First-principles data

Within r2SCAN meta-GGA, Mg₃Hg₃Se₄Te₂ [No. 156] is found to have a density of 5.753 g/cm³, a mean distance to the nearest neighbour of 2.663 Å, a lattice constant a of 4.397 Å, a lattice constant c of 21.47 Å and a mean distance from the Hg site to its 4 nearest neighbours of 2.732 Å.

SrPdAg [No. 187] was studied in r2SCAN meta-GGA, where its density equals 6.718 g/cm³, its mean distance to the nearest neighbour equals 2.890 Å, its lattice constant a equals 4.611 Å, its lattice constant c equals 4.053 Å and its mean distance from the Pd site to its 3 nearest neighbours equals 2.662 Å.

Within r2SCAN meta-GGA, CdSiBr₆ [No. 148] is found to have a density of 4.716 g/cm³, a mean distance to the nearest neighbour of 2.471 Å, a lattice constant a of 6.527 Å, a lattice constant c of 17.75 Å and a mean distance from the Br site to its first shell of neighbours of 2.422 Å.

FeGa2O4 [P-3m1] was studied in rVV10, where its density equals 5.220 g/cm³, its mean distance to the nearest neighbour equals 1.914 Å, its lattice constant a equals 3.186 Å and its mean distance from the Fe site to its 6 nearest neighbours equals 2.137 Å.

Ag2Cu4AsPS8 [Pm] was studied in HSE06 hybrid DFT, where its density equals 4.461 g/cm³, its mean distance to the nearest neighbour equals 2.225 Å, its lattice constant a equals 6.255 Å, its lattice constant b equals 7.748 Å, its lattice constant c equals 6.393 Å and its β of the conventional cell equals 90.02 °.

Within r2SCAN meta-GGA, PbCdSn₂TeSe₃ [No. 47] is found to have a density of 6.851 g/cm³, a mean distance to the nearest neighbour of 2.980 Å, a lattice constant a of 4.298 Å, a lattice constant b of 6.052 Å, a lattice constant c of 8.587 Å and a mean distance from Se to its 6 nearest neighbours of 3.024 Å.

In₃GaAlN₅ [No. 160] was studied in r2SCAN meta-GGA, where its density equals 6.210 g/cm³, its mean distance to the nearest neighbour equals 2.007 Å, its lattice constant a equals 3.369 Å, its lattice constant c equals 41.72 Å and its mean distance from the N site to its 4 nearest neighbours equals 2.074 Å.

Within DFT (PBEsol), LuZnSn2 [P4/nmm] is found to have a density of 9.191 g/cm³, a mean distance to the nearest neighbour of 2.915 Å, a lattice constant a of 4.261 Å, a lattice constant c of 9.507 Å and a mean distance from the Lu site to its 12 nearest neighbours of 3.149 Å.

Pt2AlGa [P4/mmm] was studied in r2SCAN meta-GGA, where its density equals 13.85 g/cm³, its mean distance to the nearest neighbour equals 2.669 Å, its mean distance from Al to its 8 nearest neighbours equals 2.669 Å and its mean distance from Ga to its 8 nearest neighbours equals 2.669 Å.

KNaN₂Cl [No. 12] was studied in r2SCAN meta-GGA, where its density equals 2.087 g/cm³, its mean distance to the nearest neighbour equals 2.084 Å, its lattice constant a equals 14.26 Å, its lattice constant b equals 3.976 Å, its lattice constant c equals 7.078 Å and its β of the conventional cell equals 95.13 °.

When unstrained Lu2Ti2O7 (Fd-3m) is measured, the density is 7290 kg/m³, or 7.29 g/cm³. pyrochlore Lu2Ti2O7 [Fd-3m] (+1% biaxial strain in the (001) plane) was studied in r2SCAN meta-GGA, where its density equals 7.312 g/cm³, its mean distance to the nearest neighbour equals 2.015 Å, its shortest distance from O to its first shell of neighbours equals 1.954 Å, its longest distance from O to its first shell of neighbours equals 2.175 Å and its strain normal to the (001) plane equals -0.654 %.

KLaZr₂O₆ [No. 123] was studied in HSE06 hybrid DFT, where its density equals 5.410 g/cm³, its mean distance to the nearest neighbour equals 2.221 Å, its lattice constant a equals 4.107 Å, its lattice constant c equals 8.306 Å and its mean distance from the Zr site to its 6 nearest neighbours equals 2.076 Å.

CdPb4S2Se3 [Imm2] was studied in r2SCAN meta-GGA, where its density equals 5.746 g/cm³, its mean distance to the nearest neighbour equals 2.825 Å, its lattice constant a equals 4.583 Å, its lattice constant b equals 4.597 Å, its lattice constant c equals 34.07 Å and its mean distance from the Pb site to its 4 nearest neighbours equals 2.904 Å.

HfRh₂Cu [No. 225] was studied in r2SCAN meta-GGA, where its density equals 12.55 g/cm³, its mean distance to the nearest neighbour equals 2.680 Å, its lattice constant a equals 6.189 Å and its mean distance from the Hf site to its 8 nearest neighbours equals 2.680 Å.

Within HSE06 hybrid DFT, Sn4AsBr5 [C2/m] is found to have a density of 4.480 g/cm³, a mean distance to the nearest neighbour of 2.946 Å, a lattice constant a of 19.53 Å, a lattice constant b of 4.335 Å, a lattice constant c of 8.647 Å and a β of the conventional cell of 106.0 °.

Bi₅SbAs₃Se₃ [No. 8] was studied in DFT (PBEsol), where its density equals 8.522 g/cm³, its mean distance to the nearest neighbour equals 2.926 Å, its lattice constant a equals 7.213 Å, its lattice constant b equals 11.94 Å, its lattice constant c equals 7.682 Å and its β of the conventional cell equals 106.3 °.

LaNiRuSi2 [I-4m2] was studied in r2SCAN meta-GGA, where its density equals 6.908 g/cm³, its mean distance to the nearest neighbour equals 2.521 Å, its lattice constant a equals 4.035 Å, its lattice constant c equals 10.48 Å and its mean distance from the Si site to its 4 nearest neighbours equals 2.356 Å.

YRhTe [No. 216] was studied in r2SCAN meta-GGA, where its density equals 7.720 g/cm³, its mean distance to the nearest neighbour equals 2.815 Å, its lattice constant a equals 6.502 Å and its mean distance from the Y site to its 4 nearest neighbours equals 2.815 Å.

CsLuTeSe [No. 160] was studied in r2SCAN meta-GGA, where its density equals 6.161 g/cm³, its mean distance to the nearest neighbour equals 3.096 Å, its lattice constant a equals 4.296 Å, its lattice constant c equals 26.03 Å and its mean distance from the Lu site to its 6 nearest neighbours equals 2.953 Å.

Within r2SCAN meta-GGA, MgAgAuGeS₄ [No. 82] is found to have a density of 4.967 g/cm³, a mean distance to the nearest neighbour of 2.337 Å, a lattice constant a of 5.714 Å, a lattice constant c of 10.85 Å, a mean distance from Ag to its 4 nearest neighbours of 2.570 Å and a mean distance from Au to its 4 nearest neighbours of 2.505 Å.

Cs2CuAuO4 [Amm2] was studied in HSE06 hybrid DFT, where its density equals 5.176 g/cm³, its mean distance to the nearest neighbour equals 2.129 Å, its lattice constant c equals 12.38 Å and its mean distance from the Cs site to its first shell of neighbours equals 3.237 Å.

Au₂HgTe₂ [No. 59] was studied in DFT (PBEsol), where its density equals 11.38 g/cm³, its mean distance to the nearest neighbour equals 2.783 Å, its lattice constant a equals 4.047 Å, its lattice constant b equals 5.694 Å, its lattice constant c equals 10.76 Å and its mean distance from the Au site to its 6 nearest neighbours equals 2.830 Å.

LuMn₂Si₂ [No. 139] was studied in DFT (PBEsol), where its density equals 7.751 g/cm³, its mean distance to the nearest neighbour equals 2.445 Å, its lattice constant a equals 3.793 Å, its lattice constant c equals 10.16 Å and its mean distance from the Lu site to its 16 nearest neighbours equals 3.054 Å.

Ti₂TaC₃ [No. 164] was studied in DFT (PBEsol), where its density equals 8.426 g/cm³, its mean distance to the nearest neighbour equals 2.168 Å, its lattice constant a equals 3.079 Å, its lattice constant c equals 7.506 Å and its mean distance from the Ti site to its 6 nearest neighbours equals 2.165 Å.

Within r2SCAN meta-GGA, HfTaWMo [No. 6] is found to have a density of 15.17 g/cm³, a mean distance to the nearest neighbour of 2.768 Å, a lattice constant a of 2.899 Å, a lattice constant b of 4.561 Å, a lattice constant c of 5.395 Å and a β of the conventional cell of 101.3 °.

Within r2SCAN meta-GGA, PtNiSi4 [R-3m] is found to have a density of 6.950 g/cm³, a mean distance to the nearest neighbour of 2.365 Å, a lattice constant a of 3.961 Å, a lattice constant c of 19.32 Å and a mean distance from the Pt site to its 8 nearest neighbours of 2.473 Å.

Ti₂MnB₆ [No. 166] was studied in r2SCAN meta-GGA, where its density equals 4.735 g/cm³, its mean distance to the nearest neighbour equals 1.926 Å, its lattice constant a equals 5.213 Å, its lattice constant c equals 9.635 Å and its mean distance from the Mn site to its 12 nearest neighbours equals 2.361 Å.

In experiments on MgS (cubic, Fm-3m), the density is 2.68 g/cm³ (298 K). wurtzite magnesium sulfide [No. 186] (initially wurtzite) was studied in r2SCAN meta-GGA, where its density equals 2.073 g/cm³, its mean distance to the nearest neighbour equals 2.446 Å, its lattice constant a equals 4.022 Å, its lattice constant c equals 6.446 Å and its shortest distance from Mg to another atom equals 2.446 Å.

Ca2AuSi [Fm-3m] was studied in r2SCAN meta-GGA, where its density equals 5.446 g/cm³, its mean distance to the nearest neighbour equals 3.115 Å, its lattice constant a equals 7.194 Å and its mean distance from the Au site to its 8 nearest neighbours equals 3.115 Å.

Within HSE06 hybrid DFT, Sr₂ZnSeO₆ [No. 225] is found to have a density of 5.974 g/cm³, a mean distance to the nearest neighbour of 2.007 Å, a lattice constant a of 7.731 Å and a mean distance from Sr to its 12 nearest neighbours of 2.737 Å.

Mg₂BeHgZn₂TeS₅ [No. 1] was studied in r2SCAN meta-GGA, where its density equals 4.271 g/cm³, its mean distance to the nearest neighbour equals 2.322 Å, its lattice constant a equals 5.638 Å, its lattice constant b equals 5.639 Å, its lattice constant c equals 8.713 Å and its mean distance from Te to its 4 nearest neighbours equals 2.584 Å.

Within DFT (PBEsol), Ca2PtPd [P4/mmm] is found to have a density of 7.773 g/cm³, a mean distance to the nearest neighbour of 2.981 Å, a lattice constant a of 3.557 Å, a lattice constant c of 6.445 Å and a mean distance from the Ca site to its 12 nearest neighbours of 3.121 Å.